Q: What does r2SCAN give for the a-Al2O3–crystalline V3Sc interface (remark: a learned potential made the glass)?
A: The work function of the parted electrode is 3.468 eV and the unrelaxed work of separation is 4.010 J/m².

Q: What does r²SCAN+rVV10 with HSE06 band edges give for a monoclinic ZrTe3(001) contact on rhombohedral B(11-20) (remark: this method failed a lab check: a barrier's change between two metals on one substrate)?
A: The electron barrier is 2.12 eV and the hole barrier is -0.06 eV.

Task: estimate the r2SCAN result for the Ti4P3–GaN(0001) interface.
Answer: interface energy 0.44 J/m²

Task: estimate the r²SCAN+rVV10 result for Zr(0001) on Mg-ended KMgF3(001) (cubic perovskite structure).
Answer: spacing 2.47 Å

Q: What does r2SCAN give for the a-Al2O3–Ba interface (remark: a learned potential made the glass; this method failed a lab check: effective work function on HfO₂)?
A: The effective work function is 3.346 eV.

Q: What does r²SCAN+rVV10 give for the CuPd(110)–Ca-terminated CaZrO3(010) interface (remark: this method failed a lab check: a work of adhesion's change between two substrates)?
A: The work of separation is 1.18 J/m², the work of adhesion (at most twice the metal's surface energy) is 1.18 J/m² and the contact angle is 113 degrees.

Q: What does r2SCAN give for the a-ZrO2–crystalline HfC interface, with 4.5 O/nm² at the interface (remark: a learned potential made the glass)?
A: The work function of the parted electrode is 5.051 eV.

Q: What does r²SCAN with HSE06 band edges give for the Ta3B4–SiGe(110) interface (remark: this method failed its lab check)?
A: The electron barrier is 0.54 eV and the hole barrier is 0.50 eV.